Task: estimate the optB86b-vdW+SOC result for RuLuSr₂O₆ [No. 123] (remark: not the ground state).
Answer: magnetic moment 0.25 μB/atom

Task: estimate the r2SCAN result for ZnRh₃ [No. 44] ((100) in-plane biaxial strain of -1.5%).
Answer: volume 13.4 Å³/atom

Task: estimate the PBEsol result for Ga₂Pd₅Sr [No. 71] ((100) in-plane biaxial strain of +1.2%).
Answer: volume 17.6 Å³/atom

Q: What does r2SCAN give for IrSiP [No. 31] ((010) in-plane biaxial strain of -0.75%)?
A: The longest distance from Si to its first shell of neighbours is 2.456 Å and the strain normal to the (010) plane is 0.503 %.

Q: What does r2SCAN give for LaSc3S6 [Imm2]?
A: The hole mass (harmonic mean over directions) is 0.626 m_e.

Task: estimate the vdW-DF3-opt1 result for ZnCuAgSiTe₄ [No. 82] (remark: doubtful: the gap is so narrow that the bands may be crossed or inverted).
Answer: computed smallest direct gap 0.091 eV

Q: What does PBEsol give for Zn₂MnMgN [No. 123] (remark: not the ground state)?
A: The formation energy is 0.19 eV/atom.

Task: estimate the HSE06 result for Al₄PbBaS₈ [No. 89] ((100) in-plane biaxial strain of -1.5%).
Answer: lattice constant c 5.820 Å, density 3.507 g/cm³, mean distance to the nearest neighbour 2.378 Å, shortest distance from Al to its first shell of neighbours 2.244 Å, longest distance from Al to its first shell of neighbours 2.259 Å and strain normal to the (100) plane 1.082 %